* the gas-phase ion-pair formation e⁻ + InCl2(hfac) → InCl(hfac)⁺ + Cl⁻ + e⁻, hfac: hexafluoroacetylacetonato: PBE0-D3(BJ)//ωB97X-D3(BJ) (remark: not checked against measurements) 0 K thermochemical threshold energy 7.98 eV
* gas-phase reaction e + ZrCl3(NSi2H6) → ZrCl3 + NSi2H6⁺ + 2e with rearrangement of the cation: CCSD(T)//ωB97X-D3(BJ) (remark: not checked against measurements) 0 K thermochemical threshold energy 10.51 eV
* gas-phase dissociative ionization e⁻ + SbMe2(OSiMe3) → SbMe2 + OSiMe3⁺ (rearranged) + 2 e⁻: CCSD(T)//ωB97X-D3(BJ) (remark: not checked against measurements) 0 K thermochemical threshold energy 9.85 eV
* gas-phase dissociative electron attachment e⁻ + Hf(NMe2)3(O2CH) → Hf(NMe2)2(O2CH) + NMe2⁻: ωB97M-V//ωB97X-D3(BJ) (remark: not checked against measurements) 0 K thermochemical threshold energy 3.75 eV
* gas-phase ion-pair formation e⁻ + AlBr3(py) → AlBr3⁻ + pyridine⁺ + e⁻, py: pyridine: CCSD(T)//ωB97X-D3(BJ) (remark: not checked against measurements) 0 K thermochemical threshold energy 9.41 eV
* gas-phase dissociative electron attachment e⁻ + CuF(hfac) → Cu(hfac)⁻ + F, hfac: hexafluoroacetylacetonato: r²SCAN-D4//ωB97X-D3(BJ) (remark: not checked against measurements) 0 K thermochemical threshold energy 2.35 eV
* gas-phase dissociative ionization e⁻ + Al(OH)(Me-amd)2 → Al(Me-amd)2 + OH⁺ + 2 e⁻, Me-amd: N,N'-dimethylacetamidinato: r²SCAN-D4//ωB97X-D3(BJ) (remark: not checked against measurements) 0 K thermochemical threshold energy 18.42 eV
* gas-phase dissociative ionization e⁻ + ScCl2(OtBu) → ScCl(OtBu) + Cl⁺ + 2 e⁻: ωB97M-V//ωB97X-D3(BJ) (remark: not checked against measurements) 0 K thermochemical threshold energy 18.23 eV
* dissociative electron ionisation of isolated WOF4(AsH3) (products: WOF4, AsH3⁺, 2 e⁻): CCSD(T)//ωB97X-D3(BJ) (remark: not checked against measurements; some of this molecule's thresholds have a large triples correction) 0 K thermochemical threshold energy 10.06 eV
* the gas-phase dissociative ionization e⁻ + Ni(MeCp)H → NiH + MeCp⁺ + 2 e⁻: CCSD(T)//ωB97X-D3(BJ) (remark: not checked against measurements; a ground state's spin is unsure) 0 K thermochemical threshold energy 11.20 eV
* gas-phase dissociative ionization e⁻ + S(OEt)2 → S(OEt)⁺ + OEt + 2 e⁻: CCSD(T)//ωB97X-D3(BJ) (remark: not checked against measurements; a structure keeps a stray imaginary mode) 0 K thermochemical threshold energy 11.45 eV
* gas-phase dissociative electron attachment e⁻ + SbPhCl2 → SbPhCl + Cl⁻: CCSD(T)//ωB97X-D3(BJ) (remark: not checked against measurements) 0 K thermochemical threshold energy -0.16 eV